Q: What does DFT-PBEsol give for Mg2SnGeO6 in Cm (remark: doubtful: the cell and its end members may not have kept one structure)?
A: The alloy formation enthalpy from the Cm parent compounds MgGeO₃ and MgSnO₃ is 9.244 meV per atom.